Compound, Symmetry, Theory, Electron effective mass [m_e]
cubic Pb2LuNbO6, "Fm-3m, no. 225", PBE+rVV10L, 0.27